Computed values

Formula & Space group & Case & Method & Ionization energy [eV] \\
\hline
hexagonal boron nitride (BN) & P$\bar{6}$m2 & 2D sheet, 1 layer & DFT-LDA & 6.09 \\